Compound  Symmetry  Case  Theory  Transition level above valence band (+2/+1) [eV]  Transition level below conduction band (+2/+1) [eV]  Transition level above valence band (+1/0) [eV]  Transition level below conduction band (+1/0) [eV]
InAlSb2  I-42d  Sb on Al's site  r2SCAN+rVV10 with HSE06 band edges  0.43  0.90  0.81  0.52